First-principles data

A Zn atom (neighbours O at 1.93, 1.99, 2.06, 2.11 and 2.14 Å; nearest metal Ga at 2.81 Å; 4.71 Å from the defect) at an O vacancy (charge +1; the missing O was bonded to 2 Ga and 1 Zn; nearest metals Ga at 1.6 Å, Zn at 1.9 Å, Ga at 2.5 Å, Ga at 3.0 Å and In at 3.5 Å) in a-In–Ga–Zn–O with cation ratio In:Ga:Zn = 1:3:2 was studied in HSE06 on r2SCAN geometries (remark: a learned potential made the glass; it may ionize in a larger cell; this form is never the stable one in HSE06), where its s-channel spin population in the atom's projector augmented-wave sphere equals 0.005 electrons, its p-orbital spin population in the atom's PAW sphere equals 0.002 electrons and its d spin density integrated over the atom's PAW sphere equals 0.001 electrons.
CH₃(ads) → CH₂(ads) + H(ads) on Si-terminated NiSi₂(111) was studied in harmonic transition-state theory on r2SCAN+rVV10//rev-vdW-DF2 (remark: the same calculation in rev-vdW-DF2 missed its lab check on barriers), where its log10 k_fwd (s⁻¹) at 200 °C equals -7.5, its log10 k_fwd (s⁻¹) at 300 °C equals -4.0, its log10 k_fwd (s⁻¹) at 400 °C equals -1.6 and its log10 k_b (s⁻¹ per site, unit coverages) at 300 °C equals 5.1.
Phosphorus on the silicon site paired with a silicon vacancy in α-quartz silica (charge 0, spin 1/2, about C1 symmetry, nucleus: P with 4 O at 1.45 to 1.58 Å, part of the defect, 3.87 Å from the atom with the most spin) was studied in HSE06 hybrid DFT, where its Voronoi spin population of the atom equals 0.000 electrons.
the second transition state in the aqueous cleavage of the Ge-Si bond of Ge(SiH3)(OH)2-SiH3 (a cluster model of SiGe) by OH⁻ (3 further explicit waters, etchant at 1 mol/L, associative path; at this point: Ge-Si breaks) was studied in ωB97M-V/SMD//B3LYP-D4, where its Ge-Si Wiberg bond order (bond to the leaving group) equals 0.16, its IAO-derived charge of the germanium center equals 1.26 e and its partial charge on the leaving silicon from intrinsic atomic orbital analysis equals -0.28 e.
CH₃C(C)C(C)CH(ads) on Ru(101̄1) was studied in rev-vdW-DF2, where its net charge of the adsorbed species by Bader analysis equals -1.38 e, its work-function difference between the surface with and without the adsorbate, one adsorbate per 0.93 nm² equals -0.56 eV and its highest-frequency harmonic mode of the adsorbate equals 3015 1/cm.
F/Rh(110) (fcc) with one F adatom per cell (periodic surface cell of 123 Å²) was studied in LAK + Boltzmann transport (remark: the same calculation in r2SCAN missed its lab check), where its surface diffuseness 1 − p (0 = fully specular) equals 0.596, its one surface's contribution to (ρ − ρ_0)d in a thick film, averaged over all current directions equals 3.54 μΩ cm nm, its dρ/d(1/t) per surface in the thick-film limit, J ∥ [11̄0] equals 2.85 μΩ cm nm, its dρ/d(1/t) per surface in the thick-film limit, J ∥ [001] equals 4.24 μΩ cm nm, its defect cross-section for diffuse scattering equals 8.9 Å² and its added resistivity × thickness versus the clean surface, scaled to one defect per nm² equals 0.53 μΩ cm nm.
Within RPBE, an isolated Co adatom on clean Ta-terminated θ-TaN(0001) (remark: the same calculation in r2SCAN+rVV10 missed its lab check on metal adatoms; functionals disagree on its spin) is found to have an adatom binding energy relative to the free atom (negative = bound) of -4.430 eV.
Within r2SCAN ΔSCF, ruthenium on the gallium site in zinc-blende gallium arsenide in No. 216 (charge +1, atom: Ga with 4 As at 2.45 to 2.50 Å, 4.0 Å from the defect) (remark: such values missed their lab check, which had only other elements; one k-point can split like atoms by about 0.3 eV) is found to have a Ga 2p core-electron binding energy shift (ΔCEBE) relative to the pristine lattice of 0.15 eV, an initial-state contribution to the Ga 2p core-level shift relative to the perfect crystal of 0.20 eV and a core-hole screening component of the gallium 2p XPS chemical shift vs. the defect-free crystal of -0.05 eV.
the aqueous cleavage of the Si-Si bond of Si(SiH3)(CH3)(OH)-SiH3 (a cluster model of silicon with carbon) by F⁻ (3 further explicit waters, etchant at 1 mol/L, associative path) was studied in LC-ωPBE-D3(BJ)/SMD//B3LYP-D4 (remark: this method missed its lab check), where its Gibbs energy change ΔG for forming the prereaction complex from the separated reactants at 25 °C equals 25.4 kJ mol⁻¹, its Gibbs free energy change at 25 °C from the separated reactants to transition state 1 (Si-F bond-forming step) equals 65.9 kJ mol⁻¹, its Gibbs free energy of the first intermediate (adduct) relative to the separated reactants at 25 °C equals 58.9 kJ mol⁻¹, its free energy of the second transition state (Si–Si bond breaking) with respect to the isolated reactants at 25 °C equals 83.8 kJ mol⁻¹, its free energy of intermediate 2, with the bond cleaved and a new group on the centre, relative to the isolated reactants at 25 °C equals 64.7 kJ mol⁻¹ and its ΔG(separated reactants → H-transfer TS3) at 25 °C equals 64.5 kJ mol⁻¹.
A Zn atom (neighbours O at 1.93, 1.96, 2.05 and 2.18 Å; nearest metal Ga at 2.78 Å; 3.12 Å from the defect) at interstitial H (charge +1; as a hydroxyl; nearest metals In at 2.6 Å, In at 2.7 Å, Ga at 3.0 Å, Ga at 3.1 Å and Zn at 3.1 Å) in amorphous InGaZnO4 of low density (5.24 g/cm³) was studied in LAK ΔSCF on r2SCAN geometries (remark: not checked against measurements; a learned potential made the glass; without the cell's charged background, about 0.2 eV higher per unit of positive charge), where its E_B(Zn 2p) − ⟨E_B(Zn 2p, defect-free film)⟩ equals 0.64 eV.
Within DFT (PBEsol), wurtzite-type AlN with magnesium substituted on 25% and vanadium on 12.5% of the cation sites (cell and ions relaxed to zero stress, single Al₃₀Mg₁₂V₆N₄₈ SQS cell) (remark: the same calculation in r2SCAN+rVV10 missed its lab check; the gap is narrow, which makes responses unsure) is found to have an ε_∞ perpendicular to c of 5.92 and an optical dielectric constant along the c-axis of 6.78.
Within r2SCAN on r2SCAN+rVV10 geometries, a C atom (bonded to 2 H and 2 C; one of 2 alike) of intact adsorbed BuOH on bare TiN(100) (coverage 0.86 per nm²) is found to have a Bader effective charge of carbon in the ground state of 0.17 e and a difference between the highest and lowest initial-state C 1s shifts of like atoms of 0.25 eV.
Within transition-state theory on ωB97M-V//r2SCAN+rVV10, the reaction aniline → NHPh* + H* (by N-H scission, opening one of the surface's Si-N bonds) on β-Si3N4(0001) with 6.0 Cl and 6.0 NH per nm² (1.50 nm² cell, gas at 10 Pa) (remark: r2SCAN+rVV10 missed its lab check on sticking probabilities; a higher saddle may lie on the way; with estimated vibrations) is found to have a log10 of the surface reaction rate constant relative to the adsorbed state, k in s⁻¹, T = 250 °C of -16.1.
Within harmonic transition-state theory on RPBE//rev-vdW-DF2, the reaction CH3O* → HCHO* + H* on Ni/Si-terminated NiSi(010) (axes b < a < c) is found to have a log10 k_fwd (s⁻¹) at 200 °C of -1.6, a log10 k_fwd (s⁻¹) at 300 °C of 0.7, a log10 k_fwd (s⁻¹) at 400 °C of 2.3 and a log10 k_b (s⁻¹ per site, unit coverages) at 300 °C of 0.1.
Within LAK on r2SCAN geometries, a Ga atom (bonded to 6 O at 1.90 to 2.09 Å) (the lower in coupling of 2 such) in Ga₂O₃ (amorphous) (non-defective cell, melt-quench realization 1) (remark: such values missed their lab check; a learned potential made the glass) is found to have a C_Q (e²qQ/h) of ⁷¹Ga of 7.9 MHz.
Within r2SCAN meta-GGA, a melt-quenched MoO₃ interlayer about 4 Å thick between bcc Mo(110) electrodes (best of 3 small samples by total energy, bottom/middle/top order, close-packed rows ∥ close-packed rows) (remark: this method missed its lab check; a learned potential made the glass; the film has reacted with the leads) is found to have a lowest unrelaxed work of separation among the cuts of 2.96 J/m^2, a relaxed work of separation at the weakest rigid cut of 1.73 J/m^2, an unrelaxed work of separation of the lower Mo/MoO₃ interface of 6.95 J/m^2 and an unrelaxed work of separation of the MoO₃/upper Mo interface of 7.32 J/m^2.
The reaction PH3(g) + H* → PH2* + H2(g) (exchange with a surface group; the two bonds swap partners) at a surface Si atom on strained Si₀.₇₅Ge₀.₂₅(001)-(2×1):H, lattice-matched in plane to Si (strain −1.0%) (A = 2.36 nm² per surface cell) was studied in RPBE//r2SCAN+rVV10 (remark: not checked against measurements; one random arrangement of the alloy), where its pre-reaction adsorption energy, negative when bound equals 0.21 eV, its E(separated products) − E(separated reactants) equals -0.07 eV, its ΔE_rxn from the separated reactants to the adsorbed products, prior to desorption equals -0.07 eV and its energy of desorption of the gaseous product equals 0.00 eV.
Within HSE06 hybrid DFT, the N dopant at the O site of amorphous In-Zn-O with cation ratio In:Zn = 1:5 (O site, d(O–Zn) = 2.00, 2.11 Å and d(O–In) = 2.15, 2.21 Å in the pristine structure) (remark: a learned potential made the glass; not checked against measurements, and a related check on crystals missed; one site in one model) is found to have a (1+/1-) CTL above the VBM of 1.81 eV.
A Si dangling bond (backed by three Si, a centre of the Pb family) near the interface of SiO₂ on Si(110) (0.8 Å into the Si from interface 2, total charge 0, reaction: Si• + H2 → Si-H + H) was studied in r2SCAN meta-GGA (remark: one path at one site in one model; the released atom ends up bonded, not free; the same calculation in HSE06 missed its lab check), where its initial-state energy relative to the isolated neutral dangling bond and gas-phase H₂ equals 0.15 eV, its apparent activation energy relative to the separated neutral dangling bond and gas-phase H₂ equals 1.14 eV, its E_FS − E(DB⁰) − E(H₂, gas) equals 0.83 eV and its energy of the separated products relative to the separated reactants equals 1.34 eV.
Within PBE0-D3(BJ), the gas-phase reaction InH3 + HF → InH2F + H2 is found to have an imaginary frequency of the transition state (absolute value) of 996 1/cm, a breaking F-H bond length in the transition state of 1.201 Å, a breaking In-H bond length in the transition state of 1.982 Å, a d(H-H) of the forming bond in the transition state of 1.003 Å and a forming In-F bond length in the transition state of 2.207 Å.
An O atom (bonded to 3 In and 1 Ga; 3.99 Å from the defect) at an O vacancy holding one H (charge +1; as H on metal; the missing O was bonded to 3 In and 1 Ga; nearest metals Ga at 1.9 Å, In at 2.2 Å, In at 2.4 Å, In at 2.5 Å and Ga at 3.4 Å) in a-In–Ga–Zn–O with cation ratio In:Ga:Zn = 2:1:2 was studied in r2SCAN meta-GGA (remark: not checked against measurements; a learned potential made the glass; without the cell's charged background, about 0.2 eV higher per unit of positive charge; with the core hole its sign may differ), where its initial-state O 1s core-level binding energy shift relative to the O average in the defect-free film equals 0.34 eV and its O 1s binding energy shift in the initial-state approximation, relative to the same atom without the defect equals 0.03 eV.
Within rev-vdW-DF2, an ordered monolayer of the carboxylic acid C19H38O2 (R-COOH → RCOO* + H*, R = octadecyl, H* on a surface anion) on adsorbate-free monoclinic HfO₂(001) surface (Γ = 2.53 molecules nm⁻², 2/cell) (remark: not checked against measurements; includes a rearrangement of the surface) is found to have a reaction energy per molecule relative to the uncoated surface and gas-phase molecules (negative = favorable) of -3.89 eV and a reaction energy per unit area relative to the uncoated surface and gas-phase molecules (negative = favorable) of -9.8 eV/nm².
the pre-reaction complex of the gas-phase insertion MoCl₄ + SiH₂ → Mo(SiH₂Cl)Cl₃ (triplet state) was studied in PBE0-D3(BJ)//ωB97X-D3(BJ) (remark: not checked against measurements), where its ΔH(298 K) relative to separated reactants equals -114.3 kJ mol⁻¹.
Within CCSD(T)//PBE0-D3(BJ), the gas-phase reaction ZrEt(OMe)3 → ZrEt(OMe)2 + OMe (remark: not checked against measurements) is found to have a bond strength as the dissociation enthalpy at T = 298 K of 498.3 kJ mol⁻¹.
Within RPBE on r2SCAN+rVV10 geometries, one Cs atom on free-standing monolayer 1H-MoSe2 with two Se vacancies, one in each face and as close as they can be (remark: the same calculation in r2SCAN+rVV10 missed its lab check) is found to have a binding strength at the deepest site, measured from the isolated atom (positive if bound) of 2.03 eV, a transition-state energy for penetration relative to the free atom of 4.21 eV, a ΔE_min (ref. adatom on pristine sheet) of -1.03 eV and an energy relative to an adatom on the pristine sheet at the transition state for passing through of 5.22 eV.
Within rev-vdW-DF2//r2SCAN+rVV10, the reaction Hf* + 4 F* + HCl(g) → Hf vacancy + HfF3Cl(g) + HF(g) at a top Hf atom (originally bonded to 6 F) on amorphous-phase HfOF₂ (surface area of 1.39 nm² per cell) (remark: r2SCAN+rVV10 missed its lab check on which materials etch; one site of one small amorphous model) is found to have an overall reaction energy, normalised to the number of atoms removed of 2.46 eV.
An In atom (bonded to 6 O at 2.06 to 2.33 Å) (the lower in coupling of 2 such) in a-In–Ga–Zn–O with cation ratio In:Ga:Zn = 4:1:1 (non-defective cell, melt-quench realization 4) was studied in r2SCAN meta-GGA (remark: such values missed their lab check, which had only other elements; a learned potential made the glass), where its indium-115 quadrupolar coupling C_Q equals -243 MHz and its EFG asymmetry parameter η equals 0.37.
Within transition-state theory with Eckart tunneling on PW6B95-D3(BJ)//ωB97X-D3(BJ), gas-phase abstraction from WOF₄ by atomic hydrogen to form WOF₃ and HF (remark: not checked against measurements; strong spin-orbit coupling is left out) is found to have a log₁₀[k_∞(100 °C)/(cm³ molec⁻¹ s⁻¹)] of -17.0, a log₁₀[k_∞(200 °C)/(cm³ molec⁻¹ s⁻¹)] of -16.0, a log₁₀[k_∞(300 °C)/(cm³ molec⁻¹ s⁻¹)] of -15.1 and a log₁₀[k_∞(400 °C)/(cm³ molec⁻¹ s⁻¹)] of -14.4.
Hf vacancy in amorphous Hf₄₁Si₁₁N₄₈ (site average) was studied in RPBE on r2SCAN geometries (remark: not checked against measurements; a learned potential made the glass; sites were chosen for an easy hop of the host's atom), where its formation energy referenced to bulk Hf equals 2.23 eV.
Within r2SCAN with semicore states, an O atom (bonded to 1 Ga and 3 Zn at 1.84 to 2.14 Å) in gallium zinc oxide (amorphous, 1 Ga per 2 Zn) (non-defective cell, melt-quench realization 1) (remark: such values missed their lab check; a learned potential made the glass) is found to have a ¹⁷O NMR quadrupolar coupling parameter C_Q of 3.15 MHz.
AlMe3 adsorbed on hydroxylated bixbyite Y2O3(111), with 3.1 bridging OH per nm² (coverage 0.52 per nm², intact) was studied in r2SCAN+rVV10, where its E_def,surf equals 0.39 eV, its energy cost of distorting the adsorbate from its free geometry to its adsorbed geometry equals 0.82 eV, its interaction energy of the deformed adsorbate and surface equals -4.00 eV and its nonlocal dispersion component of E_ads equals -0.40 eV.
Cl on Cu's site at the top of the slip by 1/2[1-10] on (110) in Cu in Fm-3m was studied in RPBE on r2SCAN geometries (remark: not checked against measurements), where its segregation energy at the site closest to the fault plane (negative = bound) equals -0.625 eV.